Within harmonic transition-state theory on RPBE//rev-vdW-DF2, Al(CH3)2Cl* + CuI* → Al(CH3)2ClI* + Cu* on θ-CuAl2(001) (Al termination) (remark: the surface itself rearranges; only an estimate, as no saddle converged) is found to have a log10 of the backward rate constant in s⁻¹ (300 °C, per site at unit coverages) of 7.7.

Within harmonic transition-state theory on RPBE//rev-vdW-DF2, the reaction Ru(EtCp)(dmpd)* → Ru(EtCp)* + dmpd* on Ru(10-11) (dmpd: 2,4-dimethylpentadienyl) (remark: the path may rise further; only an estimate, as no saddle converged) is found to have a log10 of the backward rate constant in s⁻¹ (300 °C, per site at unit coverages) of -18.6 and a log10 of the reaction probability per collision from the gas (300 °C) of -15.5.

Within harmonic transition-state theory on r2SCAN+rVV10//rev-vdW-DF2, CH3NH2(a) → CH3NH(a) + H(a) on the Si-terminated (10-12) face of NbSi2 (remark: the same calculation in rev-vdW-DF2 missed its lab check on barriers) is found to have a log10 of the backward rate constant in s⁻¹ (300 °C, per site at unit coverages) of -2.9 and a log10 of the reaction probability per collision from the gas (300 °C) of -1.4.

Within harmonic transition-state theory on optB88-vdW//rev-vdW-DF2, the reaction Mo(N(CH3)2)2(NH3)* → Mo(N(CH3)2)2* + NH3* on Mo/N-terminated β-Mo2N(001) (remark: the same calculation in rev-vdW-DF2 missed its lab check on barriers; the program warned about an electronic state) is found to have a log10 of the backward rate constant in s⁻¹ (300 °C, per site at unit coverages) of 4.6.